| Formula | Space group | System | Theory | Remark | Result |
|---|---|---|---|---|---|
| amorphous Ga-Zn oxide (Ga:Zn = 5:1) | - | O atom (of a hydroxyl; neighbours Ga at 1.89 Å (which has 4 O), Ga at 1.92 Å (4 O); H at 0.972 Å; 0.97 Å from the defect) at interstitial H (charge +1; as a hydroxyl; nearest metals Ga at 2.4 Å, Ga at 2.5 Å, Ga at 2.9 Å, Ga at 3.1 Å and Zn at 3.3 Å) | r²SCAN | not checked against measurements; a learned potential made the glass; without the cell's charged background, about 0.2 eV higher per unit of positive charge; with the core hole its sign may differ | O 1s BE shift (initial state only) vs. mean O BE of the defect-free film 1.31 eV; ΔEB(O 1s, initial state) with respect to the same site in the defect-free cell 1.33 eV |
| amorphous indium gallium zinc oxide with an atomic ratio of In:Ga:Zn = 10:1:1 | - | In atom (bonded to 5 O at 2.06 to 2.26 Å), melt-quench model no. 7, without defects | LAK on r²SCAN geometries | such values missed their lab check, which had only other elements; a learned potential made the glass; the sign means little, as η is near 1 | ¹¹⁵In quadrupolar coupling constant C_Q 204 MHz |
| OH adsorbed on Rh(111) precovered with 1.3 (Cp) per nm² | - | 1.57 nm² cell | r²SCAN+rVV10//rev-vdW-DF2 | the same calculation in rev-vdW-DF2 missed its lab check on clean surfaces; the slab's lower magnetic state isn't used | ΔE_form (ref. H2O(g) and H2(g)) -0.15 eV |
| tetragonal SrTiO3 | I4/mcm | ruthenium-on-titanium substitution, spin-polarized, total moment 2 μB at charge state 0 and 1 μB at charge state -1 | HISS | depends on the cell's size; may include a distortion of the host itself | ΔQ (0/-1) 2.10 amu^½ Å; ΔR_max between charge states 0 and -1 0.11 Å |
| the reaction Ti(CH3CH(CH3)O)3(CH3C(CH3)O)* → Ti(CH3CH(CH3)O)3* + CH3C(CH3)O* on Si/Ti-terminated C54-TiSi2(131) (axes a < b < c) | - | - | harmonic transition-state theory on rev-vdW-DF2 | this method missed its lab check on barriers | log10 of the forward rate constant in s⁻¹ at 200 °C 5.1; log10 of the forward rate constant in s⁻¹ at 300 °C 6.5; log10 of the forward rate constant in s⁻¹ at 400 °C 7.5; log10 kb (s⁻¹ per site, unit coverages) at 300 °C -5.6 |
| pristine Ru(0001) | - | band of the rock of CH3 bonded to Ru and Si (the 2nd highest in wavenumber of 3 such; one mode per cell) at the reacting site before the step SiMe3* → SiMe2* + Me* (earlier: SiMe3(NMe2) dissociates at its bond to NMe2), computational cell 1.0 nm² in area | GGA-PBEsol | such values missed their lab check in r2SCAN+rVV10 | harm. freq. 731 1/cm |
| GaN(10-10), with one NH2 on each top Ga and one H on each top N | - | Hf atom (bonded to 4 Cl, and to 2 N of the surface) of intact adsorbed HfCl4, coverage 1.01 per nm² | HSE06 ΔSCF on r²SCAN+rVV10 geometries | not checked against measurements; less sure for a transition metal in a compound | Hf 4f7/2 core-level shift with respect to Hf bound to 4 Cl atoms in gaseous HfCl4 -3.15 eV |
| a free-standing (010) film of 6 cation layers cut from polar orthorhombic (Pca21) HfO2 | - | polar axis c, 2×1 cell, bare, doped with 1 Si for Hf per 53 Å² cell, dopants in the middle layers | one-shot HSE06 on r²SCAN+rVV10 orbitals and geometries | not checked against measurements | Si substitution energy referenced to α-cristobalite (taken up) and monoclinic HfO2 (given off) 1.208 eV per Si |
| gaseous GeMe2 | - | name: dimethylgermanium | binary-encounter-Bethe (BEB) theory on G0W0 levels//ωB97X-D3(BJ) | not checked against measurements; a structure keeps a stray imaginary mode | total electron-impact ionization cross section at 10 eV 0.450 Å²; total electron-impact ionization cross section at 12 eV 1.18 Å²; total electron-impact ionization cross section at 15 eV 2.42 Å²; total electron-impact ionization cross section at 20 eV 5.06 Å²; total electron-impact ionization cross section at 30 eV 8.41 Å²; total electron-impact ionization cross section at 50 eV 10.6 Å² |
| Si | Fd-3m | perfect a/2⟨110⟩ edge dislocation with a ⟨110⟩ line on {001}, Burgers vector 1/2⟨110⟩, line along ⟨110⟩, glide plane (001), core structure: 5/7 ring, dipole array with cores 19 Å apart | r²SCAN | not checked against measurements; the crystal between the cell's cores is strongly sheared; a wider core structure is lower | line energy of the dislocation, sum of core energy and elastic strain energy 1.163 eV/Å |
| amorphous indium gallium zinc oxide with an atomic ratio of In:Ga:Zn = 1:1:2 | - | O atom (of a hydroxyl; neighbours In at 2.18 Å (which has 6 O), In at 2.19 Å (6 O); H at 0.970 Å; 0.97 Å from the defect) at interstitial H (charge +1; as a hydroxyl; nearest metals In at 2.7 Å, In at 2.8 Å, Zn at 2.9 Å, Zn at 2.9 Å and Ga at 3.1 Å) | r²SCAN | not checked against measurements; a learned potential made the glass; without the cell's charged background, about 0.2 eV higher per unit of positive charge; with the core hole its sign may differ | O 1s BE shift (initial state only) vs. mean O BE of the defect-free film 0.31 eV; ΔEB(O 1s, initial state) with respect to the same site in the defect-free cell 0.68 eV |
| bare Co(0001) | - | surface Co atom (bonded to 9 Co, and to O of the adsorbate; 0.1 Å above the adsorbate-free surface's top heavy atom; one of 2 alike) beside the adsorbed product of the step OH* → O* + H* (earlier: OH is adsorbed alone), coverage 1.19 per nm² | r²SCAN ΔSCF on r²SCAN+rVV10 geometries | its calibration, in a metal, may not carry over; the product may have lower forms; about the mean of a spin-split line | EB(Co 2p3/2) (EF = 0, calibrated to one experimental line) 778.47 eV |
| bare NiAl(110) surface | - | W atom (bonded to 6 Cl, and to 2 Ni and 2 Al of the surface) of intact adsorbed WCl6, areal coverage of 1.08 per square nanometer | r²SCAN ΔSCF on r²SCAN+rVV10 geometries | not checked against measurements; partly dissociated, with a bond stretched by over 18%; may be in another magnetic state; at best metastable, as a reacted form is lower; less sure for a transition metal in a compound | shift in W 4f7/2 core ionisation energy (binding energy plus adsorbate-free surface work function) relative to tungsten attached to 6 Cl in WCl6 gas -5.91 eV; W 4f7/2 binding-energy shift excluding final-state relaxation, with the pre-adsorption surface work function added (reference: W bonded to 6 Cl in gas-phase WCl6) -2.48 eV; final-state (FS) term of the W 4f7/2 CLS (ref. W bound to 6 Cl in WCl6 gas, adsorbate-free surface WF added) -3.43 eV |
| amorphous indium gallium zinc oxide with an atomic ratio of In:Ga:Zn = 3:1:1 | - | Zn atom (bonded to 3 O; to 4 O without the defect; 2.29 Å from the defect) at an O vacancy holding one H (charge -1; as H on metal; the missing O was bonded to 2 In and 2 Zn; nearest metals Zn at 1.9 Å, In at 2.2 Å, In at 2.3 Å, Zn at 2.3 Å and Zn at 3.0 Å) | LAK on r²SCAN geometries | such values missed their lab check; a learned potential made the glass; it may ionize in a larger cell; metals trap two of the electrons, and in HSE06 such forms are almost never as stable as charge +1 | ⁶⁷Zn quadrupolar coupling constant C_Q 45.6 MHz |
| In-Zn-O in the amorphous phase (In:Zn at. ratio 2:1) | - | mean spectrum of 8 random O atoms, no defects, quench #7, broadening = 1 eV, energy calibrated to expt. ZnO peak | LAK with a full core hole on r²SCAN geometries | not checked against measurements; a learned potential made the glass | O K-edge σ_abs at peak 1 of 2 0.92 Mb; peak absorption cross section at the oxygen K edge (2nd peak out of 2) 0.74 Mb |
| In-Ga-O in the amorphous phase (In:Ga at. ratio 1:5) | - | O atom (bonded to 3 Ga; 2.62 Å from the defect) at an O vacancy holding two H (charge 0; as two H on metals; the missing O was bonded to 3 Ga; nearest metals Ga at 1.9 Å, Ga at 1.9 Å, Ga at 2.1 Å, Ga at 3.1 Å and Ga at 3.6 Å) | r²SCAN | not checked against measurements; a learned potential made the glass; with the core hole its sign may differ | O 1s BE shift (initial state only) vs. mean O BE of the defect-free film 0.06 eV; ΔEB(O 1s, initial state) with respect to the same site in the defect-free cell -0.07 eV |
| the reaction Ru(acac)2(CO)2* → Ru(acac)(CO)2* + acac* on Al-terminated RuAl(100) precovered with 11.2 H per nm² | - | 1.61 nm² cell, acac: acetylacetonate | RPBE//rev-vdW-DF2 | the saddle is mainly another motion than the bond's breaking | activation energy from the adsorbed reactant 0.47 eV |
| the reaction TaH3Cp2(g) + 2 SiH4(g) → TaSi2(s) + 5 C2H2(g) + 11/2 H2(g) | - | - | rev-vdW-DF2 | this method missed its lab check, putting depositions too far uphill | electronic energy change of the reaction, ΔE 9.85 eV; Gibbs free energy of reaction at 200 °C and 1 bar partial pressure of each gas 4.07 eV; Gibbs free energy of reaction at 300 °C and 1 bar partial pressure of each gas 2.99 eV; Gibbs free energy of reaction at 400 °C and 1 bar partial pressure of each gas 1.90 eV |
| bilayer of H-MoSeTe (Te-Mo-Se from the bottom) on H-MoSeTe (Se-Mo-Te from the bottom) sliding from AbA BcB to AbA CaC stacking | - | stacking written from the bottom layer up, anion sites capitalized | DFT-LDA | not checked against measurements; the LDA lacks long-range dispersion | interlayer binding energy 12.31 meV/Å^2 |
| diamond (C) | - | substitutional magnesium atom adjacent to a substitutional arsenic atom, charge 0, spin 1/2, about C3v symmetry, nucleus: As with 3 C at 1.83 to 1.84 Å and 1 Mg at 2.19 Å, part of the defect and with the most spin | PBEsol on HSE06 geometries | the isotropic part lacks core polarization; in a test radical the isotropic part was over 25% off the all-electron value | ⁷⁵As isotropic hyperfine coupling constant a_iso 2254 MHz; axial component T of the As-75 hyperfine tensor (A∥ = a_iso + 2T) 90.2 MHz |
| InGaZnO4 | P2/m | Al on Ga's site next to interstitial O, with its cations ordered, net spin 1 μB at charge -1 and 0 μB at charge -2, in a metastable form at charge -2 | HSE06 + one-dimensional multiphonon theory | one charge is never the lowest (negative U); the pair isn't bound at some charges; one vibration describes it poorly; such values missed their lab check badly, and real capture can be far faster | direct NMP electron capture cross section, 300 K, charge state -1 1.9e-20 cm²; direct NMP electron capture cross section, 150 K, charge state -1 4.4e-24 cm²; direct NMP electron capture cross section, 450 K, charge state -1 4.7e-19 cm²; Cn (300 K, direct multiphonon capture, defect charge q = -1 before capture) 4.5e-13 cm³/s; thermal activation energy of σn near 300 K, electron capture at q = -1 0.24 eV |
| OH-terminated monoclinic HfO2(001) (7.6 bridging OH nm⁻²) | - | band of the bend of OH bonded to two Hf (the 2nd highest in wavenumber of 5 such; 4 modes per cell) at the reacting site before the step O-H* + HfCl4 → O-HfCl3* + HCl, computational cell 1.1 nm² in area | GGA-PBEsol | not checked against measurements | IR band intensity per simulation cell (electric field along the surface normal) 5.3 km/mol |
| clean gold (111) surface | - | ordered monolayer of the phosphonic acid C18H39O3P (R-PO(OH)2 → RPO3* + H2, R = octadecyl), 4.58 molecules/nm², 1 per cell | rev-vdW-DF2 | this kind of calculation missed its lab check; such tilts were far too large; without the herringbone reconstruction | tail tilt angle θ from the surface normal 38 degrees |
| amorphous indium gallium zinc oxide with an atomic ratio of In:Ga:Zn = 2:1:1 | - | In atom (with a share of the trapped electrons; neighbours O at 2.17, 2.20, 2.22, 2.24 and 2.32 Å; nearest metal In at 2.78 Å; 3.2 Å from the defect) at interstitial H (charge -1; as a hydroxyl; nearest metals In at 2.4 Å, Ga at 2.5 Å, In at 2.8 Å, In at 2.8 Å and In at 3.2 Å) | LAK on r²SCAN geometries | such values missed their lab check, which had only other elements; a learned potential made the glass; it may ionize in a larger cell; metals trap two of the electrons, and in HSE06 such forms are almost never as stable as charge +1; includes a lasting rearrangement of the glass; the sign means little, as η is near 1 | ¹¹⁵In quadrupolar coupling constant C_Q 183 MHz; EFG tensor asymmetry 0.99 |
| aqueous [Hg(C2H8N2)(OH)(H2O)]⁺ ion | - | distorted seesaw, singlet, ligand bound by 2 amine N; ligand, in any protonation state: ethylenediamine | ωB97M-V/SMD//B3LYP-D4 with no outer waters | - | highest occupied molecular orbital (HOMO) energy -9.820 eV; LUMO eigenvalue (state may have diffuse character) 0.306 eV; ΔG_solv (implicit solvent) -323.4 kJ mol⁻¹; dipole moment μ about the centre of mass 12.66 D |
| interstitial H in amorphous In-Ge oxide (In:Ge = 5:1) | - | - | r²SCAN + transition-state theory | a learned potential made the glass; the activation energy is too high, to judge by measurements on In-Ga-Zn oxides | standard deviation over samples of the activation energy of the defect's diffusivity at charge +1, 100 to 400 °C 0.19 eV |
| Ge-I | - | substitutional yttrium atom, q = -1, Y displaced from the lattice site after relaxation | r²SCAN + T-matrix | not checked against measurements; rough, as an atom is too loosely held to be harmonic | frequency of the lowest phonon-scattering resonance, sharp or broad, determined from scattering phase shifts 1.0 THz |
| CuAu-type In0.5Ga0.5As | - | platinum-on-gallium substitution, (001) layers occupied alternately by In and Ga (in practice a mostly random solid solution), charge q = -1 | r²SCAN | - | mean Bader charge on 4 As atoms at 2.4 Å from the defect centre -0.43 e; mean Bader charge on 2 In atoms at 4.0 Å from the defect centre 0.69 e; mean Bader charge on 6 In atoms at 4.1 Å from the defect centre 0.69 e; mean Bader charge on 4 Ga atoms at 4.3 Å from the defect centre 0.66 e; net atomic charge from Bader analysis for one As atom 4.9 Å from the center of the defect -0.70 e |
| zinc-blende SiGe | F-43m | Co on Si's site, an ordered alloy, charge -2, spin 3/2, about Td symmetry, nucleus: Si with 4 Ge at 2.39 to 2.40 Å, 7.86 Å from the atom with the most spin, mean of 12 alike | DD-PBE0 on HSE06 geometries | - | integrated spin magnetization in the atom's Voronoi volume 0.007 electrons |
| wurtzite AlN | - | aluminum vacancy defect adjacent to a magnesium-on-aluminum substitution, spin-polarized, total moment 2 μB at charge state 0 and 3 μB at charge state -1 | HISS | the spin is unsure; may be a broken-symmetry spin state; this method missed its lab check | acceptor ionization energy (0/1-) 2.16 eV; Ec − ε(0/1-) 4.46 eV |
| In-Zn-O in the amorphous phase (In:Zn at. ratio 5:1) | - | O atom (neighbours Zn at 1.90 Å (which has 4 O), In at 2.05 Å (5 O), In at 2.21 Å (4 O), In at 2.38 Å (6 O); 2.36 Å from the defect) at an O vacancy (charge 0; the missing O was bonded to 3 In; nearest metals In at 1.8 Å, In at 1.9 Å, In at 2.4 Å, Zn at 3.0 Å and In at 3.8 Å) | LAK ΔSCF on r²SCAN geometries | not checked against measurements; a learned potential made the glass | O 1s binding energy relative to the average for oxygen in the defect-free film 0.40 eV |
| PtAl2 | Fm-3m | fluorite structure, P = 4 GPa, (001)[110] shear, remaining stress components relaxed, shear stress and strain measured from the hydrostatically compressed reference | GGA-PBEsol | past the first instability in r2SCAN | shear force per unit deformed area at 10.5% shear strain 4.59 GPa; shear force per unit deformed area at 14% shear strain 5.69 GPa; shear force per unit deformed area at 17.5% shear strain 6.28 GPa; shear force per unit deformed area at 21% shear strain 6.66 GPa; shear force per unit deformed area at 24.5% shear strain 6.97 GPa; shear force per unit deformed area at 26.9% shear strain 7.16 GPa |